ωB97M-V with measured sublimation enthalpies and rev-vdW-DF2's formation energy of the solid run on reaction CoH(PF3)4(g) + 1/2 Si2Cl6(g) + H2(g) → CoSi(s) + 4 PF3(g) + 3 HCl(g) (remark: this method missed its lab check) finished: ΔrH(298 K) = 1.78 eV
ωB97M-V with measured sublimation enthalpies run on reaction Mo(N(CH3)2)4(g) + 8/7 HCHO(g) → Mo(s) + 24/7 HN(CH3)2(g) + 4/7 HCN(g) + 8/7 CO(g) + 4/7 CH3(g) (remark: this method missed its lab check) finished: ΔrH(298 K) = -0.56 eV
LDA on r2SCAN+rVV10 geometries run on F on the O sublattice at the 180° domain boundary on (010) in polar orthorhombic Hf0.5Zr0.5O2 (Pca2_1, No. 29), same sign of tetragonal distortion in both domains, no polar-layer offset, cations layered along [001], defect of charge +1 at fractional coordinates (0.25, 0.75, 0.25) of the paraelectric parent, 3-coordinated oxygen site, wall area 53 Å² per defect, oxygen stays within its cation tetrahedron as the wall moves (remark: not checked against measurements) finished: total barrier to moving the same area of domain wall with no defect present = 0.080 eV
rev-vdW-DF2 run on (100) facet of RuAl, Al-terminated, with adsorbed Al atoms, 1.07 nm² surface supercell (remark: not checked against measurements; lies above a mixture of thinner and denser layers in rev-vdW-DF2) finished: E_f per adsorbate at 3.7 nm⁻² (average, referenced to bulk Al) = 0.19 eV, E_f per adsorbate at 5.6 nm⁻² (average, referenced to bulk Al) = 0.14 eV, E_f per adsorbate at 7.4 nm⁻² (average, referenced to bulk Al) = 0.09 eV, E_f per adsorbate at 9.3 nm⁻² (average, referenced to bulk Al) = 0.08 eV, E_f per adsorbate at 11.2 nm⁻² (average, referenced to bulk Al) = 0.06 eV
PBE0-D3(BJ)//ωB97X-D3(BJ) run on gas-phase dissociation guan → (CH3)2CHNC(N(CH3)2)NC(CH3)2 + H, parent molecule: the neutral radical of the N,N'-diisopropyl-2-dimethylamidoguanidinato ligand (remark: not checked against measurements) finished: bond dissociation energy (BDE) at 0 K = 1.16 eV
PBEsol (partly with r2SCAN force constants) + T-matrix and Boltzmann transport run on cubic MgO in No. 225, vacancy on O's site, neutral defects at 1e20 cm⁻³ (remark: the same calculation in r2SCAN missed its lab check; the change in the bonds probably reaches beyond the atoms calculated; a lower structure may have been missed; this charge state may not be the stable one) finished: lattice thermal conductivity reduction at room temperature = 7.6 %, defect-induced thermal resistivity at room temperature = 1.5 m K/kW
HSE06 (relaxed in HSE06) run on fluorine substituting for oxygen in amorphous InGaZnO4, O site, bond lengths before defect formation: 1.84 Å to Ga, 1.96 Å to Zn, 2.19 Å to In, εF at CBM, vs. ½F2 and ½O2 (remark: a learned potential made the glass; not checked against measurements; one site in one model) finished: charged-state formation energy (q = +1) = -0.96 eV, charged-state formation energy (q = -1) = 1.52 eV
HSE06 run on V_O near the Si4O5N2/Si(001) interface, within a-Si4O5N2, 4.7 Å beyond interface 1, first shell of 2 Si (remark: one site in one model) finished: net magnetic moment (spin only) in charge state 0 = 0.00 μ_B, smallest Si-Si interatomic distance across the vacant site (charge state 0) = 2.83 Å
a collision-limit estimate on r2SCAN-D4//PBE0-D3(BJ) run on gas-phase reaction [In(NH2)]2 → 2 In(NH2) (remark: not checked against measurements) finished: log10 of the upper limit to the high-pressure-limit rate constant (s⁻¹) at 200 °C = 4.2, log10 of the upper limit to the high-pressure-limit rate constant (s⁻¹) at 300 °C = 6.6, log10 of the upper limit to the high-pressure-limit rate constant (s⁻¹) at 400 °C = 8.2
r²SCAN run on P in place of Ru at the RuAl(110) / TaN(0001) (WC-type, Ta-terminated) coincidence interface, most open Ru site, solute density 1/1.51 nm⁻², coincidence cell 6:10, twist 24.7°, ε(TaN) = 1.6%, -0.5% (remark: not checked against measurements; an idealized interface, with no sites tried inside the TaN; a lower, rearranged form isn't counted) finished: solute segregation energy, referenced to a substitutional site in bulk RuAl (negative values favour segregation) = -0.89 eV
ωB97M-V/SMD//B3LYP-D4 run on INT2 for Si–O cleavage by H3PO4 in the SiO2 cluster model Si(OSiH3)(OH)F-OSiH3 in aqueous solution, 3 further explicit waters, etchant at 1 mol/L, associative path; at this point: adduct finished: bond order (Wiberg) of the Si–O linkage to the departing fragment = 0.37, central Si atomic charge (IAO) = 1.93 e, leaving O atom charge (IAO) = -0.85 e
ωB97X-D3(BJ) run on gaseous PtO(OH)2⁺, doublet, cation of: dihydroxooxoplatinum finished: ZPE correction = 0.856 eV, lowest harmonic vibrational frequency = 199 cm^-1, largest harmonic wavenumber = 3689 cm^-1